DFT (r2SCAN) gives ZrMnCo2As2 in I-42d a net spin moment of 0.50 μB/atom.

hybrid DFT (HSE06) gives YTa7O19 in P-6c2 a net spin moment of 0.00 μB/atom.

DFT (r2SCAN) predicts that Ti5Al8B26 in P6/mmm has a net spin moment of 0.00 μB/atom.

r²SCAN+U predicts that Li2CrF4 in C2/m has a net spin moment of 0.00 μB/atom.

r²SCAN+rVV10 gives CdAlSiAs3 in Cm a net spin moment of 0.00 μB/atom.

DFT (r2SCAN) predicts that SrZnO2 in Pnma has a net spin moment of 0.00 μB/atom.

r²SCAN+U predicts that TiV5O8 in Cm (remark: the magnetic order is undecided) has a net spin moment of 0.07 μB/atom.

DFT (r2SCAN) predicts that ScTi4C5 in I4/m has a net spin moment of 0.00 μB/atom.